{"compound": "non-crystalline InGaZnO₄ with 6.9 surface OH per nm²", "system": "reaction O-H* + MoO2Cl2 → O-MoO2Cl* + HCl (first ligand exchange), slab model with a 1.16 nm² lateral cell", "method": "r²SCAN+rVV10", "remark": "one patch of a glass that a learned potential made", "length of the new Mo-O bond in the product [Å]": 1.83}
{"compound": "hydroxylated MgO(111) whose bridging OH density is 13.1 nm⁻²", "system": "reaction O-H* + MoO2Cl2 → O-MoO2Cl* + HCl (first ligand exchange), slab model with a 0.91 nm² lateral cell", "method": "r²SCAN+rVV10", "length of the new Mo-O bond in the product [Å]": 1.79}
{"compound": "Cu native-oxide surrogate, Cu₂O(100) with 5.6 bridging OH per square nanometer", "system": "reaction O-H* + Mo(NMe2)4 → O-Mo(NMe2)3* + HNMe2 (Mo(NMe2)4 = tetrakis(dimethylamido)molybdenum), 1.43 nm² of surface per supercell", "method": "r²SCAN+rVV10", "length of the new Mo-O bond in the product [Å]": 1.91}
{"compound": "amorphous Si2N2O with 1.7 NH2, 3.4 OH and 3.4 NH per nm²", "system": "reaction O-H* + MoCl5 → O-MoCl4* + HCl, 1.18 nm² cell", "method": "r²SCAN+rVV10", "remark": "its edge-sharing tetrahedra may be unusually reactive; one patch of a glass that a learned potential made; the slab has a lower form", "length of the new Mo-O bond in the product [Å]": 1.77}
{"compound": "bare rutile SnO2(110)", "system": "reaction MoO2Cl2 → MoO2Cl* + Cl* (dissociative adsorption), slab model with a 1.29 nm² lateral cell", "method": "r²SCAN+rVV10", "remark": "sensitive to the slab's thickness", "length of the new Mo-O bond in the product [Å]": 1.88, "length of the new Cl-Sn bond in the product [Å]": 2.36}
{"compound": "amorphous TiO2 with 4.1 OH per nm²", "system": "reaction O-H* + MoOF4 → O-MoOF3* + HF, 1.46 nm² cell", "method": "r²SCAN+rVV10", "remark": "one patch of a glass that a learned potential made", "length of the new Mo-O bond in the product [Å]": 1.79}
{"compound": "amorphous HfO2 with 6.7 OH per nm²", "system": "reaction Mo(CO)6 → Mo(CO)5* + CO, 1.19 nm² cell", "method": "r²SCAN+rVV10", "remark": "one patch of a glass that a learned potential made", "length of the new Mo-O bond in the product [Å]": 2.29}
{"compound": "amorphous SiO2 with 4.1 OH per nm²", "system": "reaction O-H* + MoCp2H2 → O-MoH2(C5H5)* + CpH (MoCp2H2 = bis(cyclopentadienyl)dihydridomolybdenum), 1.45 nm² cell", "method": "r²SCAN+rVV10", "remark": "one patch of a glass that a learned potential made; the reference surface relaxed to a lower form; the slab has a lower form", "length of the new Mo-O bond in the product [Å]": 1.95}
{"compound": "model native oxide of W: a-WO₃, 4.1 OH nm⁻²", "system": "reaction MoOF4 → MoOF3* + F*, 1.46 nm² of surface per supercell", "method": "r²SCAN+rVV10", "remark": "one patch of a glass that a learned potential made; other bonds change too", "length of the new Mo-O bond in the product [Å]": 1.73, "length of the new F-W bond in the product [Å]": 1.87}
{"compound": "β-Si3N4(0001) with 6.0 OH and 6.0 NH per nm²", "system": "reaction Mo(MeCp)(CO)2(NO) → Mo(MeCp)(CO)(NO)* + CO (Mo(MeCp)(CO)2(NO) = dicarbonyl(methylcyclopentadienyl)(nitrosyl)molybdenum), 1.50 nm² cell", "method": "r²SCAN+rVV10", "remark": "the slab has a lower form", "length of the new Mo-O bond in the product [Å]": 2.23}
{"compound": "amorphous Ta2O5 with 4.7 OH per nm²", "system": "reaction O-H* + MoO2(acac)2 → O-MoO2(acac)* + Hacac (MoO2(acac)2 = bis(acetylacetonato)dioxomolybdenum), 1.27 nm² cell", "method": "r²SCAN+rVV10", "remark": "one patch of a glass that a learned potential made; the slab has a lower form", "length of the new Mo-O bond in the product [Å]": 1.79}
{"compound": "TiN(111), with a full layer of O in the places of the next N, and H on one O in three", "system": "reaction O-H* + MoF6 → O-MoF5* + HF, 0.93 nm² cell", "method": "r²SCAN+rVV10", "length of the new Mo-O bond in the product [Å]": 2.18}
{"compound": "hydroxylated monoclinic ZrO2(-111), with 4.5 bridging OH per nm²", "system": "reaction O-H* + MoCp2H2 → O-MoH(C5H5)2* + H2 (MoCp2H2 = bis(cyclopentadienyl)dihydridomolybdenum), 1.33 nm² cell", "method": "r²SCAN+rVV10", "length of the new Mo-O bond in the product [Å]": 2.09}
{"compound": "amorphous MoO₃ slab with a surface OH density of 4.1 per nm², modeling the native oxide on molybdenum", "system": "reaction O-H* + MoOCl4 → O-MoOCl3* + HCl, 1.46 nm² of surface per supercell", "method": "r²SCAN+rVV10", "remark": "one patch of a glass that a learned potential made", "length of the new Mo-O bond in the product [Å]": 1.94}